Compound  Symmetry  Case  Theory  Remark  Result
amorphous multicomponent oxide with In, Ga and Zn cations in a mole ratio of 3:1:2  -  O atom (bonded to 3 In; 2.47 Å from the defect) at interstitial H (charge -1; as a hydroxyl; nearest metals Ga at 2.3 Å, In at 2.7 Å, In at 2.7 Å, Zn at 3.1 Å and In at 3.2 Å)  LAK on r2SCAN geometries  such values missed their lab check; a learned potential made the glass; metals trap two of the electrons, and in HSE06 such forms are almost never as stable as charge +1; includes a lasting rearrangement of the glass  electric quadrupole coupling constant C_Q of the O-17 nucleus 4.82 MHz
bare germanium (001) wafer surface, 2×1 reconstructed  -  reaction Sb (adatom) + Ge (top layer) → Sb (top layer) + Ge (adatom) (incorporation of an adatom), A = 2.56 nm² per surface cell  HSE06-D3(BJ)//r2SCAN+rVV10  not checked against measurements  reaction energy for incorporation (negative = exothermic) -0.27 eV
gas-phase reaction RuCpEt(CO)2 + H2 → RuCpH(CO)2 + C2H6  -  -  PBE0-D3(BJ)  not checked against measurements; oxidative addition wasn't searched  ΔH‡ (298 K), one step, relative to separated reactants 183.9 kJ mol⁻¹; entropic term ΔS‡ of the one-step barrier at 298 K and 1 bar, measured from separated reactants -107 J/(mol K)
N-covered RhAl(110) (CsCl structure type), 6.0 N atoms nm⁻², random deposition followed by annealing  -  2 structures sampled and averaged, surface repeat unit of 100 Å²  r2SCAN + Boltzmann transport  this method missed its lab check on pure metals; a wider cell would probably scatter more; some of the deposited atoms didn't stay  diffuse scattering fraction 1 - p (0 for specular scattering) 0.555; excess resistivity × film thickness per surface, thick-film limit, mean over current directions 15.70 μΩ cm nm; thickness-normalised excess resistivity Δρ·d for one surface of a thick film, current in the [001] direction 19.66 μΩ cm nm; thickness-normalised excess resistivity Δρ·d for one surface of a thick film, current in the [1-10] direction 11.77 μΩ cm nm
bare Co(0001)  -  reaction Ru(tmm)(CO)3 → C7H5O3Ru* + H* (by C-H scission; Ru(tmm)(CO)3 = tricarbonyl(trimethylenemethane)ruthenium) at a full inhibitor layer of aniline (bound by aniline → C6H6N* + ½ H2; 2.0 per nm²), 1.47 nm² cell  r2SCAN+rVV10  not checked against measurements; the inhibitors move aside, over an unknown barrier  reaction energy to the adsorbed products, relative to the separated reactants -1.93 eV
interstitial nitrogen at the coincidence boundary between RhAl(110) and the O-terminated (0001) surface of α-quartz SiO2  -  areal solute density 1/1.25 nm⁻², commensurate 10:6 surface cells, θ = 0°, ε(SiO2) = 0.9%, -1.1%  DFT (PBEsol)  the same calculation in r2SCAN missed its lab check; an idealized interface, with no sites tried inside the SiO2; the partner has distorted; the conductor would break within itself first; the fracture surfaces are metastable; the bare oxygen-rich face may have a lower form  Rice-Wang ΔW_sep per solute, solute retained on the cleaved RhAl surface (< 0 embrittling) 0.03 eV
the gas-phase addition MoO2Br2 + BCl3 → MoO(BCl2O)Br2Cl  -  -  PBE0-D3(BJ)//ωB97X-D3(BJ)  not checked against measurements  298 K activation enthalpy for the singlet channel measured from the separated-reactant asymptote 3.7 kJ mol⁻¹
C–H bond scission of adsorbed CH to C* and H* on Rh(111)  -  -  rev-vdW-DF2  -  C-H bond length in the transition state (breaking bond) 1.61 Å; magnitude of the imaginary vibrational wavenumber at the saddle point, slab kept rigid 853 cm^-1; net QTAIM charge on the adsorbate in the transition state -0.34 e; zero-point energy correction to the forward activation energy -0.13 eV
hydrogenated amorphous silicon carbide (SiC:H) with 42% H (modelled as Si40C44H60)  -  reaction Si-C + H2O → Si-OH + H-C of one molecule with one Si-C bond, lowest found in a search over such bonds  PBE0-D3(BJ) on r2SCAN+rVV10 geometries  the same calculation in r2SCAN+rVV10 missed its lab check on reaction energies; the glass is a bond-switching model  product-state energy with the free molecule plus empty glass as the zero of energy (negative = more stable) -1.56 eV
monoclinic ZnGaInO4  P2/m  gallium-vacancy pair (Ga(Zn)–V(O)), with an ordered cation distribution, O site with local environment 2 Ga + 2 Zn, mean neighbour distance 1.99 Å, net spin moment 1 μB when the charge is +2 and 0 μB when it is +1, in a metastable geometry when it is +2  HISS + one-dimensional multiphonon theory with HSE06 coupling  one charge is never the lowest (negative U); the pair isn't bound at some charges; near or past the s-wave limit, so it only shows fast capture; such values missed their lab check badly, and real capture can be far faster  electron capture cross section by direct multiphonon emission at room temperature for the defect in charge state +2 1.7e-12 cm²
amorphous In-Ga-Zn oxide (In:Ga:Zn = 5:1:6)  -  Zn atom (neighbours O at 1.94, 1.96, 2.01 and 2.03 Å; H at 1.80 Å; nearest metal Zn at 2.85 Å; 1.8 Å from the defect) at interstitial H (charge 0; as H on metal; nearest metals Zn at 1.8 Å, Zn at 1.8 Å, In at 2.1 Å, Zn at 2.9 Å and In at 3.5 Å)  HSE06 on r2SCAN geometries  a learned potential made the glass; the structure isn't a minimum in HSE06; this form is never the stable one in HSE06  atomic s spin population ρs in the PAW sphere -0.011 electrons; p spin population ρp inside the atom's PAW sphere -0.005 electrons; net spin of d character in the atom's projector augmented-wave sphere 0.054 electrons
reaction RuO(dmpd)* → Ru(dmpd)* + O* on Ru(10-15)  -  dmpd: 2,4-dimethylpentadienyl  RPBE//rev-vdW-DF2  the barrier may be too low, as DFT didn't follow the whole path  barrier height from the adsorbed reactant to the transition state 0.44 eV